First-principles data

- MgZnO2 (Pmc21), Be on Mg's site, an ordered alloy: DD-RSH-CAM shortest Be–O separation, defect charge +2 1.58 Å, Be off-site displacement, q = +2 0.28 Å, shortest Be–O separation, defect charge +1 1.60 Å, Be off-site displacement, q = +1 0.54 Å, shortest Be–O separation, defect charge 0 1.70 Å, Be off-site displacement, q = 0 0.03 Å